At the HSE06 on r²SCAN+rVV10 geometries level, Hf$_{0.5}$Zr$_{0.5}$O$_{2}$:Sr (Pca2₁, 6.25% cation-site substitution, 3.12% of O sites vacant for charge balance) (biaxially strained (-2%) (111) film, single Hf$_{15}$Zr$_{15}$Sr$_{2}$O$_{62}$ SQS, coherent polarization reversal through the tetragonal structure) (remark: not checked against measurements; the tetragonal structure is distorted; the reversed state isn't stable) shows a kinetic barrier to reach the tetragonal polymorph of 25.4 meV per formula unit.